At the BLYP level, Mn2Al3Si3O11(OH)3 (P21/m) (remark: in its own antiferromagnetic order) shows a magnetic moment per atom of 0.00 μ_B/atom.

At the PBE level, Br$_{3}$CsMn (P6$_{3}$/mmc) shows a theoretical E$_{g}$^dir of 2.23 eV.